Computed values

Calculations on TiTaAl2 in P4/mmm with DFT-PBE (remark: doubtful) yield a mean Fermi velocity of 3.927 10⁵ m/s.
Calculations on CuI2 in P4/mmm, #123 with LDA (VWN) yield a mean Fermi velocity of 5.619 10⁵ m/s.
With DFT-PBE, we obtain for SnGe in C2/m, #12 ((010)-plane biaxial strain: +4.5%, cell clamped out of plane) (remark: doubtful) a mean Fermi velocity of 7.787 10⁵ m/s.
With DFT-PBE, we obtain for AuPdSnBi in P3m1 (remark: doubtful) a mean Fermi velocity of 8.664 10⁵ m/s.